Simulation summary

We ran r2SCAN with HSE06 band edges on the gold interstitial in zinc blende GeSi (optimal growth conditions for doping, Au at -0.02 eV on a chemical-potential scale where the pure element is 0) (remark: a lower state may be missing; the defect may not keep this charge in a larger cell; not checked against measurements) and found that its formation energy with Fermi level at valence band top (charge -1) is 4.19 eV.
When interstitial Na in HfZrO4 in P-1 (an ordered alloy, in the growth that favours it most, with chemical potentials relative to the elements of -0.13 eV for Na) is calculated with r2SCAN with HSE06 band edges + a polaron self-interaction correction (remark: a lower state may be missing; not checked against measurements), the formation energy with Fermi level at valence band top (charge 0) is 3.19 eV.
We ran r2SCAN with HSE06 band edges on the carbon interstitial in Al7InN8 in Cm, no. 8 (atomically ordered alloy, growth limit most favourable to defect formation, carbon chemical potential of 0 eV measured from the element) (remark: a lower state may be missing; not checked against measurements) and found that its formation energy with Fermi level at valence band top (charge +2) is 0.82 eV, its formation energy with Fermi level at valence band top (charge +1) is 2.74 eV, its formation energy with Fermi level at valence band top (charge 0) is 5.49 eV, its formation energy with Fermi level at valence band top (charge -1) is 9.26 eV, its formation energy with Fermi level at valence band top (charge -2) is 13.36 eV and its formation energy with Fermi level in mid gap is 5.01 eV.
When a tantalum atom occupying a carbon lattice site in 3C-silicon carbide (optimal growth conditions for doping, Ta at -0.98 eV and C at -0.39 eV on a chemical-potential scale where the pure elements are 0) is calculated with r2SCAN with HSE06 band edges (remark: not converged with the cell's size; not checked against measurements), the formation energy with Fermi level at valence band top (charge +2) is 6.66 eV, the formation energy with Fermi level at valence band top (charge +1) is 7.57 eV and the formation energy with Fermi level in mid gap is 8.68 eV.
When a beryllium atom occupying a tantalum lattice site in B-tantalum pentoxide (optimal growth conditions for doping, Be at -4.85 eV and Ta at -8.07 eV on a chemical-potential scale where the pure elements are 0) is calculated with r2SCAN with HSE06 band edges (remark: not checked against measurements), the formation energy with Fermi level at valence band top (charge +3) is 1.57 eV, the formation energy with Fermi level at valence band top (charge +2) is 2.37 eV, the formation energy with Fermi level at valence band top (charge +1) is 3.56 eV, the formation energy with Fermi level at valence band top (charge 0) is 5.00 eV, the formation energy with Fermi level at valence band top (charge -2) is 8.62 eV and the formation energy with Fermi level at valence band top (charge -3) is 9.85 eV.
We ran r2SCAN with HSE06 band edges on a silicon atom occupying a nitrogen lattice site in Al3YN4 in Cm, no. 8 (chemically ordered alloy, host site 2a with 4-fold Al coordination, d_avg = 2.02 Å, in the growth limit that most favors the defect, μ_Si = -0.2 eV and μ_N = -2.3 eV vs. the elements) (remark: a lower state may be missing; an unsure finite-size correction; the host itself is unstable; the chemical potentials are unsure; not checked against measurements) and found that its formation energy with Fermi level at valence band top (charge +5) is -6.04 eV.
When the tantalum interstitial in boron carbide (B4C) in Cm, no. 8 (optimal growth conditions for doping, Ta at -2.03 eV on a chemical-potential scale where the pure element is 0) is calculated with r2SCAN with HSE06 band edges (remark: a lower state may be missing; an unsure finite-size correction; not checked against measurements), the formation energy with Fermi level at valence band top (charge +4) is 5.95 eV, the formation energy with Fermi level at valence band top (charge +3) is 5.50 eV and the formation energy with Fermi level at valence band top (charge -4) is 23.12 eV.
When interstitial Si in zinc-blende GaSb in F-43m (in the growth that favours it most, with chemical potentials relative to the elements of 0 eV for Si) is calculated with r2SCAN+rVV10 with HSE06 band edges (remark: an unsure finite-size correction; a lower state may be missing; not checked against measurements), the formation energy with Fermi level at valence band top (charge +2) is 2.52 eV, the formation energy with Fermi level at valence band top (charge +1) is 3.07 eV, the formation energy with Fermi level at valence band top (charge 0) is 3.71 eV, the formation energy with Fermi level at valence band top (charge -1) is 4.57 eV and the formation energy with Fermi level in mid gap is 3.40 eV.
When a tungsten atom occupying a boron lattice site in cubic boron arsenide (optimal growth conditions for doping, W at -0.61 eV and B at -0.24 eV on a chemical-potential scale where the pure elements are 0) is calculated with r2SCAN with HSE06 band edges (remark: the defect may not keep this charge in a larger cell; an unsure finite-size correction; not checked against measurements), the formation energy with Fermi level at valence band top (charge -3) is 11.43 eV.
When interstitial K in GeSi3 in P-4m2 (an ordered alloy, in the growth that favours it most, with chemical potentials relative to the elements of -0.58 eV for K) is calculated with r2SCAN with HSE06 band edges (remark: a lower state may be missing; not checked against measurements), the formation energy with Fermi level at valence band top (charge +1) is 3.98 eV and the formation energy with Fermi level in mid gap is 4.44 eV.
We ran r2SCAN with HSE06 band edges on the aluminum interstitial in silicon (Si) (optimal growth conditions for doping, Al at 0 eV on a chemical-potential scale where the pure element is 0) (remark: a lower state may be missing; the defect may not keep this charge in a larger cell; an unsure finite-size correction; not checked against measurements) and found that its formation energy with Fermi level at valence band top (charge +3) is 2.32 eV.
When substitutional gold in germanium (Ge) (optimal growth conditions for doping, Au at 0 eV and Ge at 0 eV on a chemical-potential scale where the pure elements are 0) is calculated with r2SCAN with HSE06 band edges (remark: an unsure finite-size correction; not checked against measurements), the formation energy with Fermi level at valence band top (charge +1) is 1.17 eV, the formation energy with Fermi level at valence band top (charge 0) is 1.26 eV, the formation energy with Fermi level at valence band top (charge -1) is 1.62 eV and the formation energy with Fermi level in mid gap is 1.24 eV.